Simulation summary

PBEsol (partly with r2SCAN force constants) + T-matrix and Boltzmann transport predicts that O replacing C in 4H-silicon carbide (4H structure, h site of the C sublattice, defect charge +1, 1 unpaired e⁻, 1 × 10^20 defects per cm³, scattering by free carriers omitted, mean over directions) (remark: the same calculation in r2SCAN missed its lab check on dopants that give free carriers; the defect's scattering is probably a little low; leaves out scattering by the defect's spin or reorientation; from a small supercell, whose images affect the defect strongly) has a lattice thermal conductivity at 300 K (with only the defect's force-constant change) of 185 W/(m K).